Simulation summary

Compound & Symmetry & System & Functional & Remark & Result \\
\hline
Cu$_2$SiSe$_2$S & Cmc2$_1$, no. 36 & - & SCAN0 & - & calculated band gap 2.86 eV \\
In5AlP2As4 & P3m1 & neutral As vacancy (site 4 of 4), 48-atom cell & DD-r²SCANH & doubtful & net spin moment of the cell 0.500 μB; largest spin moment on one atom 0.058 μB \\
La$_2$Pd$_3$InSn$_4$ & P$\bar{4}$m2, no. 115 & V$_{\mathrm{Sn}}$[0] (site 3 of 3), 30-atom supercell & DFT (r2SCAN) & - & mean outward shift of the defect site's first shell of neighbours -0.333 Å; largest shift of a host atom 0.872 Å \\
ZnVO3 & Cmcm & - & DFT (PBEsol) & - & bulk modulus 130 GPa \\
ordered Mg$_{0.5}$Hg$_{0.5}$I & P6$_3$/mmc, no. 194 & V$_{\mathrm{I}}$[0], 32-atom supercell & DSH & doubtful: the run may have ended in a false, metastable or unconverged electronic or spin state & calculated widest gap near the Fermi level 1.527 eV; calculated gap between filled and empty levels 0.000 eV; net spin moment of the cell 0.500 μB; largest spin moment on one atom 0.019 μB \\
Sc$_2$IrNi$_2$Pt & C2/m, no. 12 & - & DFT-LDA & - & density of states within about 0.4 eV of the Fermi level 0.841 states/eV per atom \\
Zn2TiO4 & Fd-3m & Al substituting for Zn, 1 in 8 & r²SCAN+D3(BJ) & - & net spin moment of the cell 1 μB; largest spin moment on one atom 0.356 μB \\
NbRhNi$_2$(001) surface & Pmmn, no. 59 & 9.2 Å thick & hybrid DFT (HSE06) & doubtful: it includes the strain energy of another functional's geometry & surface energy 2.79 J/m2 \\